[r²SCAN on HSE06 geometries] zincblende GaAs, Si–Si defect pair (Si_{As}–Si_{As}), charge -1, spin 1/2, about C2v symmetry, nucleus: As with 4 Ga at 2.45 to 2.46 Å, 8.05 Å from the atom with the most spin, mean of 2 alike (remark: probably depends on the cell's size; the isotropic part lacks core polarization; in a test radical the isotropic part was over 25% off the all-electron value): A_iso(⁷⁵As) = 5.53 MHz, ⁷⁵As dipolar hyperfine coupling A_dip (A∥ = A_iso + 2A_dip) = 8.39 MHz